r2SCAN+rVV10 predicts that Cs2TlScS4 [Fddd] has an electrons per atom (filled shells, Cs 5p) of 6.0, a band centre from the valence band top (filled shells, Cs 5p) of -7.40 eV, an electrons per atom (filled shells, Tl 6s) of 1.1, a band centre from the valence band top (filled shells, Tl 6s) of -6.29 eV, an electrons per atom (filled shells, Tl 6p) of 1.6 and an electrons per atom (filled shells, Sc 3d) of 1.7.

DFT-r2SCAN gives BaZn₂Si₂O₇ [No. 63] an electrons per atom (filled shells, O 2p) of 5.3 and a band centre from the valence band top (filled shells, O 2p) of -2.67 eV.

r2SCAN+rVV10 gives C₄H₇CdIN₂OS₂ [No. 14] an electrons per atom (filled shells, I 5p) of 5.6 and a band centre from the valence band top (filled shells, I 5p) of -1.10 eV.

r2SCAN+U+rVV10 predicts that KAgMnBr₄ [No. 11] has an electrons per atom (filled shells, Br 4p) of 5.6 and a band centre from the valence band top (filled shells, Br 4p) of -2.07 eV.